compound & symmetry & theory & result \\
\hline
MnTa2O6 & Pbcn & r²SCAN+U & electron occupation of the 3d subshell per manganese atom 5.1; DOS-weighted average of E − E$_{VBM}$ over occupied Mn 3d states -2.14 eV; electron occupation of the 5d subshell per tantalum atom 2.3; DOS-weighted average of E − E$_{VBM}$ over occupied Ta 5d states -5.12 eV; electron occupation of the 2p subshell per oxygen atom 5.0; DOS-weighted average of E − E$_{VBM}$ over occupied O 2p states -3.78 eV \\
monoclinic C$_3$H$_6$N$_{10}$O & P2$_1$/c, monoclinic & r²SCAN+rVV10 & electron occupation of the 2p subshell per carbon atom 1.8; DOS-weighted average of E − E$_{VBM}$ over occupied C 2p states -6.61 eV; electron occupation of the 1s subshell per hydrogen atom 0.5; DOS-weighted average of E − E$_{VBM}$ over occupied H 1s states -7.94 eV; electron occupation of the 2p subshell per oxygen atom 4.4; DOS-weighted average of E − E$_{VBM}$ over occupied O 2p states -3.66 eV \\
monoclinic AgTeO$_4$ & P2/m, monoclinic & r²SCAN+rVV10 & electron occupation of the 2p subshell per oxygen atom 5.0; DOS-weighted average of E − E$_{VBM}$ over occupied O 2p states -3.59 eV \\
tetragonal Ga$_5$Ir$_4$Ni & P4/mmm, tetragonal & r2SCAN meta-GGA & electron occupation of the 3d subshell per nickel atom 8.9; centroid of the occupied Ni 3d PDOS (E$_F$ = 0) -2.18 eV; electron occupation of the 5d subshell per iridium atom 8.1; centroid of the occupied Ir 5d PDOS (E$_F$ = 0) -3.63 eV; electron occupation of the 4s subshell per gallium atom 1.0; centroid of the occupied Ga 4s PDOS (E$_F$ = 0) -8.58 eV \\
tetragonal SnPd$_6$Mn & P4/mmm, tetragonal & r2SCAN meta-GGA & electron occupation of the 3d subshell per manganese atom 5.4; centroid of the occupied Mn 3d PDOS (E$_F$ = 0) -2.91 eV; electron occupation of the 4d subshell per palladium atom 9.4; centroid of the occupied Pd 4d PDOS (E$_F$ = 0) -2.67 eV; electron occupation of the 5s subshell per tin atom 1.4; centroid of the occupied Sn 5s PDOS (E$_F$ = 0) -7.70 eV \\
orthorhombic SnInY & Cmcm, orthorhombic & r2SCAN meta-GGA & electron occupation of the 4d subshell per yttrium atom 2.2; centroid of the occupied Y 4d PDOS (E$_F$ = 0) -2.01 eV; electron occupation of the 5s subshell per indium atom 1.2; centroid of the occupied In 5s PDOS (E$_F$ = 0) -5.16 eV; electron occupation of the 5p subshell per indium atom 2.0; centroid of the occupied In 5p PDOS (E$_F$ = 0) -2.70 eV \\
Hf7ZrO16 & P1 & r2SCAN meta-GGA & electron occupation of the 5d subshell per hafnium atom 1.6; DOS-weighted average of E − E$_{VBM}$ over occupied Hf 5d states -3.43 eV; electron occupation of the 4d subshell per zirconium atom 1.7; DOS-weighted average of E − E$_{VBM}$ over occupied Zr 4d states -3.39 eV; electron occupation of the 2p subshell per oxygen atom 4.9; DOS-weighted average of E − E$_{VBM}$ over occupied O 2p states -2.39 eV \\
monoclinic Cm(SO$_4$)Cl & P2$_1$/c, monoclinic & r2SCAN meta-GGA & number of electrons in occupied 6d states per curium atom 1.2; centre of the filled Cm 6d band with respect to the valence band maximum -3.59 eV; number of electrons in occupied 5f states per curium atom 7.1; centre of the filled Cm 5f band with respect to the valence band maximum -1.04 eV; electron occupation of the 3p subshell per sulfur atom 1.2; DOS-weighted average of E − E$_{VBM}$ over occupied S 3p states -6.59 eV \\
monoclinic CaPuP$_2$O$_8$ & C2/m, monoclinic & r²SCAN+U & electron occupation of the 2p subshell per oxygen atom 5.0; DOS-weighted average of E − E$_{VBM}$ over occupied O 2p states -2.87 eV \\
cubic GaNiV$_6$ & Pm$\bar{3}$, cubic & r2SCAN meta-GGA & electron occupation of the 3d subshell per vanadium atom 4.0; centroid of the occupied V 3d PDOS (E$_F$ = 0) -1.67 eV; electron occupation of the 3d subshell per nickel atom 8.7; centroid of the occupied Ni 3d PDOS (E$_F$ = 0) -2.67 eV; electron occupation of the 4s subshell per gallium atom 1.2; centroid of the occupied Ga 4s PDOS (E$_F$ = 0) -7.55 eV \\
tetragonal CuCoSc$_2$C & P4/mmm, tetragonal & r2SCAN meta-GGA & electron occupation of the 2p subshell per carbon atom 3.5; centroid of the occupied C 2p PDOS (E$_F$ = 0) -3.93 eV \\
Cu3(SeO3)2Br2 & C2/m & r²SCAN+U+rVV10 & electron occupation of the 2p subshell per oxygen atom 4.9; DOS-weighted average of E − E$_{VBM}$ over occupied O 2p states -3.74 eV \\
tetragonal ZnNi$_4$Ca$_2$Sb$_3$ & P$\bar{4}$m2, tetragonal & r2SCAN meta-GGA & electron occupation of the 3d subshell per nickel atom 9.0; centroid of the occupied Ni 3d PDOS (E$_F$ = 0) -1.82 eV; electron occupation of the 3d subshell per zinc atom 10; centroid of the occupied Zn 3d PDOS (E$_F$ = 0) -7.50 eV; electron occupation of the 5s subshell per antimony atom 1.7; centroid of the occupied Sb 5s PDOS (E$_F$ = 0) -10.20 eV \\
CrPdO$_2$ delafossite & - & r²SCAN+U & electron occupation of the 4d subshell per palladium atom 8.9; centroid of the occupied Pd 4d PDOS (E$_F$ = 0) -2.43 eV; electron occupation of the 3d subshell per chromium atom 4.1; centroid of the occupied Cr 3d PDOS (E$_F$ = 0) -3.30 eV; electron occupation of the 2p subshell per oxygen atom 5.0; centroid of the occupied O 2p PDOS (E$_F$ = 0) -5.18 eV \\
hexagonal Fe$_2$Gd$_2$I & P6$_3$/mmc, hexagonal & r2SCAN meta-GGA & electron occupation of the 5p subshell per iodine atom 5.3; centroid of the occupied I 5p PDOS (E$_F$ = 0) -4.94 eV \\
Y3Rh2B2N3 & I4/mmm & r2SCAN meta-GGA & electron occupation of the 2p subshell per nitrogen atom 4.1; centroid of the occupied N 2p PDOS (E$_F$ = 0) -3.94 eV \\
monoclinic Cu$_2$AgF$_4$ & C2/c, monoclinic & r²SCAN+U & electron occupation of the 4d subshell per silver atom 9.9; DOS-weighted average of E − E$_{VBM}$ over occupied Ag 4d states -2.13 eV; electron occupation of the 3d subshell per copper atom 9.5; DOS-weighted average of E − E$_{VBM}$ over occupied Cu 3d states -3.08 eV; electron occupation of the 2p subshell per fluorine atom 5.7; DOS-weighted average of E − E$_{VBM}$ over occupied F 2p states -5.38 eV \\
monoclinic SnAuYTe$_3$ & P2$_1$/m, monoclinic & r²SCAN+rVV10 & electron occupation of the 4d subshell per yttrium atom 2.0; electron occupation of the 5d subshell per gold atom 9.7; DOS-weighted average of E − E$_{VBM}$ over occupied Au 5d states -4.25 eV; electron occupation of the 5s subshell per tin atom 1.9; DOS-weighted average of E − E$_{VBM}$ over occupied Sn 5s states -6.20 eV; electron occupation of the 5p subshell per tin atom 1.8 \\
trigonal Zn$_{10}$CuPt$_6$ & P$\bar{3}$1m, trigonal & r2SCAN meta-GGA & electron occupation of the 5d subshell per platinum atom 9.4; centroid of the occupied Pt 5d PDOS (E$_F$ = 0) -3.41 eV; electron occupation of the 3d subshell per copper atom 9.8; centroid of the occupied Cu 3d PDOS (E$_F$ = 0) -2.45 eV; electron occupation of the 3d subshell per zinc atom 10; centroid of the occupied Zn 3d PDOS (E$_F$ = 0) -7.48 eV \\
hexagonal PtIr$_2$Mg$_3$Y$_3$ & P$\bar{6}$2m, hexagonal & r2SCAN meta-GGA & electron occupation of the 4d subshell per yttrium atom 2.2; centroid of the occupied Y 4d PDOS (E$_F$ = 0) -2.57 eV; electron occupation of the 5d subshell per iridium atom 8.4; centroid of the occupied Ir 5d PDOS (E$_F$ = 0) -2.43 eV; electron occupation of the 5d subshell per platinum atom 9.3; centroid of the occupied Pt 5d PDOS (E$_F$ = 0) -3.65 eV \\
tetragonal AlCo$_2$Y$_5$ & I4/mcm, tetragonal & r2SCAN meta-GGA & electron occupation of the 4d subshell per yttrium atom 2.1; centroid of the occupied Y 4d PDOS (E$_F$ = 0) -1.59 eV; electron occupation of the 3d subshell per cobalt atom 7.8; centroid of the occupied Co 3d PDOS (E$_F$ = 0) -2.05 eV; electron occupation of the 3p subshell per aluminum atom 2.7; centroid of the occupied Al 3p PDOS (E$_F$ = 0) -1.57 eV \\
Zr5Sb3 & Pnma & r2SCAN meta-GGA & electron occupation of the 4d subshell per zirconium atom 3.2; centroid of the occupied Zr 4d PDOS (E$_F$ = 0) -2.02 eV; electron occupation of the 5s subshell per antimony atom 1.5; centroid of the occupied Sb 5s PDOS (E$_F$ = 0) -10.37 eV; electron occupation of the 5p subshell per antimony atom 3.6; centroid of the occupied Sb 5p PDOS (E$_F$ = 0) -3.76 eV \\
monoclinic SnTiSr$_2$O$_6$ & C2/m, monoclinic & r2SCAN meta-GGA & electron occupation of the 2p subshell per oxygen atom 5.1; DOS-weighted average of E − E$_{VBM}$ over occupied O 2p states -1.93 eV \\
tetragonal SnAl$_4$Pd$_3$La$_2$ & P$\bar{4}$m2, tetragonal & r2SCAN meta-GGA & electron occupation of the 3p subshell per aluminum atom 2.1; centroid of the occupied Al 3p PDOS (E$_F$ = 0) -2.65 eV; electron occupation of the 5s subshell per tin atom 1.2; centroid of the occupied Sn 5s PDOS (E$_F$ = 0) -8.15 eV; electron occupation of the 5p subshell per tin atom 2.8; centroid of the occupied Sn 5p PDOS (E$_F$ = 0) -3.49 eV \\
rhombohedral PbTl$_2$Po$_2$ & R$\bar{3}$m, rhombohedral & r²SCAN+rVV10 & electron occupation of the 6p subshell per lead atom 1.8; DOS-weighted average of E − E$_{VBM}$ over occupied Pb 6p states -2.90 eV; electron occupation of the 6p subshell per polonium atom 4.3; DOS-weighted average of E − E$_{VBM}$ over occupied Po 6p states -2.09 eV \\
tetragonal PtTaTi$_2$N & P4/mmm, tetragonal & r2SCAN meta-GGA & electron occupation of the 2p subshell per nitrogen atom 4.1; centroid of the occupied N 2p PDOS (E$_F$ = 0) -6.02 eV \\
orthorhombic BiIn$_2$ & Fmmm, orthorhombic & r²SCAN+rVV10 & electron occupation of the 5s subshell per indium atom 1.4; centroid of the occupied In 5s PDOS (E$_F$ = 0) -4.44 eV; electron occupation of the 5p subshell per indium atom 1.6; electron occupation of the 6s subshell per bismuth atom 1.8; centroid of the occupied Bi 6s PDOS (E$_F$ = 0) -10.69 eV; electron occupation of the 6p subshell per bismuth atom 3.0 \\
La16Mg3Ni4Al & R3m & r2SCAN meta-GGA & electron occupation of the 3p subshell per aluminum atom 2.4; centroid of the occupied Al 3p PDOS (E$_F$ = 0) -1.61 eV \\
trigonal Cu$_4$Ca$_3$Sb$_4$ & P$\bar{3}$m1, trigonal & r2SCAN meta-GGA & electron occupation of the 3d subshell per copper atom 9.8; centroid of the occupied Cu 3d PDOS (E$_F$ = 0) -2.93 eV; electron occupation of the 5s subshell per antimony atom 1.7; centroid of the occupied Sb 5s PDOS (E$_F$ = 0) -9.51 eV; electron occupation of the 5p subshell per antimony atom 4.4; centroid of the occupied Sb 5p PDOS (E$_F$ = 0) -2.59 eV \\
RbAlTi2O6 & C2/c & r2SCAN meta-GGA & electron occupation of the 4p subshell per rubidium atom 6.0; DOS-weighted average of E − E$_{VBM}$ over occupied Rb 4p states -8.39 eV; electron occupation of the 3p subshell per aluminum atom 0.7; DOS-weighted average of E − E$_{VBM}$ over occupied Al 3p states -2.85 eV; electron occupation of the 3d subshell per titanium atom 2.0; DOS-weighted average of E − E$_{VBM}$ over occupied Ti 3d states -2.73 eV \\
tetragonal Ga$_4$Nb$_2$Sc & I4/mmm, tetragonal & r2SCAN meta-GGA & electron occupation of the 3d subshell per scandium atom 1.8; centroid of the occupied Sc 3d PDOS (E$_F$ = 0) -1.51 eV; electron occupation of the 4d subshell per niobium atom 4.4; centroid of the occupied Nb 4d PDOS (E$_F$ = 0) -2.05 eV; electron occupation of the 4s subshell per gallium atom 1.0; centroid of the occupied Ga 4s PDOS (E$_F$ = 0) -6.89 eV \\
AgZr4S8 & F-43m & r2SCAN meta-GGA & electron occupation of the 4d subshell per silver atom 9.8; centroid of the occupied Ag 4d PDOS (E$_F$ = 0) -4.47 eV; electron occupation of the 4d subshell per zirconium atom 2.6; electron occupation of the 3p subshell per sulfur atom 4.7; centroid of the occupied S 3p PDOS (E$_F$ = 0) -4.00 eV \\